compound  method  interface spacing [Å]
interface between Hf(0001) and 4H-structured SiC(11−20)  r2SCAN+rVV10  1.96